DFT results

## Σ5 (430)/(100)[001] asymmetric tilt grain boundary in CsCl-type RhAl
DFT (r2SCAN) results
remark: not checked against measurements
grain boundary energy: 1.697 J/m²
excess volume per area: 0.48 Å

## Σ9 (111)/(-1-15)[1-10] asymmetric tilt grain boundary in rock-salt TaC
RPBE results
remark: not checked against measurements
grain boundary energy: 1.834 J/m²

## Σ37 (743)[-111] symmetric tilt grain boundary in bcc W
DFT (r2SCAN) results
remark: this method missed its lab check; may depend on the cell's size
grain boundary energy: 2.047 J/m²
excess volume per area: 0.18 Å

## 25.9° [111] asymmetric tilt grain boundary (-9 16 -7)/(-1 1 0) in fcc Rh
RPBE results
remark: not checked against measurements
grain boundary energy: 1.48 J/m²

## the (221)[1-10] symmetric tilt grain boundary in C11b MoSi2
RPBE results
remark: not checked against measurements
grain boundary energy: 1.602 J/m²

## the (10-15)[1-210] symmetric tilt grain boundary in hcp Re
DFT (PBEsol) results
remark: the same calculation in r2SCAN missed its lab check; may depend on the cell's size
grain boundary energy: 1.764 J/m²

## (411) twin boundary in rutile TiO2
DFT (PBEsol) results
remark: not checked against measurements; may depend on the cell's size; a lower structure may exist; the boundary is a wide layer
grain boundary energy: 0.945 J/m²

## the asymmetric 78° grain boundary (-7 -4 5)/(-8 -1 -5) in θ-CuAl2
DFT (r2SCAN) results
remark: not checked against measurements; sensitive to the k-points
grain boundary energy: 0.5 J/m²

## Σ31 (651)[-111] symmetric tilt grain boundary in fcc Al
RPBE results
remark: the same calculation in r2SCAN missed its lab check
grain boundary energy: 0.398 J/m²

## Σ59 (553)[1-10] symmetric tilt grain boundary in CsCl-type RuAl
RPBE results
remark: not checked against measurements
grain boundary energy: 1.320 J/m²

## asymmetric 54.0° grain boundary (-2 -11 8)/(-4 -1 2) (Σ63) in bcc Mo
DFT (r2SCAN) results
remark: not checked against measurements
grain boundary energy: 2.02 J/m²

## asymmetric 44.4° grain boundary (1 -11 5)/(-1 -1 1) (Σ21) in L12 Al3Sc
RPBE results
remark: not checked against measurements
grain boundary energy: 0.89 J/m²